{"compound": "NaCuThSe3", "space_group": "Cmcm", "method": "r2SCAN+rVV10 shifted to the HSE06 gap", "refractive index at long wavelengths": 2.56, "electronic permittivity": 6.55, "refractive index at 589 nm": 2.78, "birefringence at long wavelengths": 0.178, "birefringence at 589 nm": 0.223, "onset of direct absorption at 1 per μm [eV]": 2.71}
{"compound": "NiAlP", "space_group": "F-43m, #216", "method": "DFT (r2SCAN)", "mean Bader charge (Ni) [e]": -1.15, "mean Bader charge (Al) [e]": 2.19, "mean Bader charge (P) [e]": -1.05}
{"compound": "Nb6Mo5Ga", "space_group": "Immm", "method": "DFT (r2SCAN)", "mean Bader charge (Nb) [e]": 0.61, "mean Bader charge (Mo) [e]": -0.60, "mean Bader charge (Ga) [e]": -0.69}
{"compound": "CaNi2Ge", "space_group": "P63/mmc, #194", "method": "DFT (r2SCAN)", "interband ε2 (3 eV)": 6.2, "interband ε2 (5 eV)": 5.0}
{"compound": "BaCu4O4", "space_group": "P4/nbm, #125", "method": "DFT (r2SCAN)", "nearest neighbours (Cu–O) [Å]": 1.79, "nearest neighbours (Ba–O) [Å]": 2.77}
{"compound": "Sr3Au4Zn2Al2", "space_group": "P-3m1, #164", "method": "DFT (r2SCAN)", "reflectance (450 nm) [%]": 61, "reflectance (550 nm) [%]": 55, "reflectance (633 nm) [%]": 60, "reflectance (650 nm) [%]": 60}
{"compound": "BaTa2O6", "space_group": "Pbam", "method": "DFT (r2SCAN)", "elastic constant (C11) [GPa]": 215, "elastic constant (C12) [GPa]": 114, "elastic constant (C13) [GPa]": 109, "elastic constant (C22) [GPa]": 148, "elastic constant (C23) [GPa]": 47.2, "elastic constant (C33) [GPa]": 439}
{"compound": "BaLaZrN3", "space_group": "P21/m, #11", "method": "DFT (r2SCAN)", "elastic constant (C44) [GPa]": 57.1, "elastic constant (C55) [GPa]": 49.1, "elastic constant (C66) [GPa]": 43.3, "elastic constant (C15) [GPa]": -1.8, "elastic constant (C25) [GPa]": 3.3, "elastic constant (C35) [GPa]": 8.1}